Computed values

Pd(In) in ordered In0.125Al0.875N (space group Cm, No. 8) (ordered alloy) was studied in DD-RSH-CAM, where its nearest-neighbor Pd-N distance (charge state -1) equals 2.11 Å, its Pd dopant offset from the lattice site at q = -1 equals 0.05 Å, its nearest-neighbor Pd-N distance (charge state -2) equals 2.13 Å, its Pd dopant offset from the lattice site at q = -2 equals 0.31 Å, its nearest-neighbor Pd-N distance (charge state -3) equals 2.12 Å and its Pd dopant offset from the lattice site at q = -3 equals 0.51 Å.